formula & space group & method & result \\
\hline
monoclinic RaBa2SrCe3ThAs8 & C2/m & r2SCAN+rVV10 & bulk modulus 59 GPa \\
monoclinic Co5CdIn10(1 1 1) surface & Pm & DFT (r2SCAN) & surface energy 0.8 J/m2 \\